Within HSE06, interstitial hydrogen in low-density amorphous InGaZnO4 (5.24 g/cm³) (average of 4 sites, each surrounded by 1 In + 1 Zn) (remark: a learned potential made the glass; not checked against measurements; in r2SCAN it would probably ionise first at some sites) is found to have a minimum one-step diffusion barrier for H hopping between metal neighbors in the -1 charge state of 0.63 eV.